Computed values

- Ba₂Sc₂O₅ [Pbam]: RS-DDH calculated smallest direct gap 4.904 eV, median energy of the optical transitions 10.41 eV
- Si2CN4 [Aea2], +1% uniaxial strain along [010]: DD-RSH-CAM calculated band gap 7.41 eV
- Fe5BPb2 [I4/mcm]: PBEsol (remark: doubtful: it relaxed to a cell whose proportions differ from the given one's by over 8%) formation energy 0.33 eV/atom
- LaCrH6 [R-3m]: PBEsol+DMFT largest lasting moment of a d shell in the paramagnet 3.155 μB, largest instantaneous moment of a d shell 3.353 μB
- Ta2NbRe4 [C2/m]: optB86b-vdW calculated band gap 0.00 eV
- Ge₃Bi₂Se₆ [R3m]: r2SCAN+rVV10 lattice constant a 3.971 Å, lattice constant c 62.00 Å, density 6.527 g/cm³, mean distance to the nearest neighbour 2.741 Å, shortest distance from Se to its first shell of neighbours 2.616 Å, longest distance from Se to its first shell of neighbours 3.199 Å
- C₆H₁₀Cl₄N₄Ni [P-1]: HSE06+D3 (remark: doubtful: two programs disagree under rVV10) lattice constant a 6.974 Å
- B₂NP [Pmma]: rev-vdW-DF2 calculated band gap 0.00 eV
- C₄H₂N₂Te₄ [P2₁/c], at 4.5 GPa: LDA density of states within about 0.4 eV of the Fermi level 0.292 states/eV per atom
- YTaN₂O [P4mm], at 2.5 GPa: r²SCAN volume 13.2 Å³/atom
- ZnIn3AsSe4 [P1], P1 order with 44% unlike pairs: r²SCAN energy relative to the P1 order with 50% unlike pairs 4.985 meV/atom
- Mg₄LaAl₃ [P4/mmm]: vdW-DF-C09 density of states within about 0.2 eV of the Fermi level 0.387 states/eV per atom
- InSe, two-dimensional structure, +1.6% uniaxial strain along a shortest lattice vector: PBE0@PBE calculated smallest direct gap 2.821 eV
- Ga3AlPAs3 [P3m1], +2% biaxial strain in the (10-10) plane, other dimensions held: r²SCAN electron effective mass 0.08 m_e
- Ni2SiGe [Fm-3m], at 12 GPa: PBEsol volume 11.1 Å³/atom
- half-Heusler ErNiSb, +2% biaxial strain in the (110) plane, other dimensions held: HSE12s calculated band gap 0.00 eV
- RuCo₃Ag [R3m]: r²SCAN (remark: doubtful: it includes the strain energy of another functional's geometry) formation energy 0.28 eV/atom
- C4H12F4O2Se2Sn2 [P-1], at 1 GPa: HSE06+D3(BJ) electron effective mass 1.44 m_e
- MgPd₄Zn₂Ga [Cmmm], at 16 GPa: r²SCAN volume 13.2 Å³/atom
- Zn₃BeN₂O [P4/mmm]: TM (remark: doubtful: the cell isn't fully relaxed) density of states within about 0.2 eV of the Fermi level 0.066 states/eV per atom
- rock-salt UAs: r²SCAN (remark: doubtful) shear modulus (Hill average) 34.88 GPa, Young's modulus (Hill average) 89.93 GPa, Poisson's ratio (Hill average) 0.289
- Ruddlesden–Popper Sr₄Cr₃O₁₀, +1.6% biaxial strain in the (001) plane: r²SCAN (remark: not the ground state) strain normal to the (001) plane -2.477 %
- Ni₆Ga₂Zn [C2/m]: r2SCAN+rVV10 density of states within about 0.2 eV of the Fermi level 0.865 states/eV per atom
- NiCu₄In₃ [P3m1]: PBEsol (remark: doubtful) density of states within about 0.2 eV of the Fermi level 0.521 states/eV per atom
- Mo₃Te₂S₂ [C2/m]: r²SCAN calculated band gap 0.00 eV
- C2H10N2OTe3W [P21/c]: MN12-SX calculated smallest direct gap 1.974 eV
- NiVO₄ [P2/c], -1.5% uniaxial strain along [010]: r²SCAN lattice constant a 4.336 Å, lattice constant b 5.293 Å, lattice constant c 4.812 Å, density 5.222 g/cm³, mean distance to the nearest neighbour 1.822 Å, shortest distance from Ni to its first shell of neighbours 1.892 Å
- Cr₃Al₂B₂ [Cmmm], +1% biaxial strain in the (001) plane: r²SCAN (remark: not the ground state) lattice constant a 2.963 Å, lattice constant b 17.29 Å, lattice constant c 2.936 Å, density 5.114 g/cm³, mean distance to the nearest neighbour 2.152 Å, shortest distance from Al to its first shell of neighbours 2.275 Å
- Mo3Co4Sn2 [P-3m1]: SCAN+rVV10 density of states within about 0.2 eV of the Fermi level 0.497 states/eV per atom, spin polarisation near the Fermi level 35.01 %, largest spin moment on one atom 1.620 μB
- Sc₄CSeS₂ [P-1]: r²SCAN volume 17.1 Å³/atom
- Fe₃As₂O₈ [P-1], -1% biaxial strain in the (001) plane: r2SCAN+rVV10 largest spin moment on one atom 3.487 μB
- Zr₂Au₄Mg₃ [P-3m1]: PET-MAD-S 1.6 (machine-learned potential) bulk modulus 87 GPa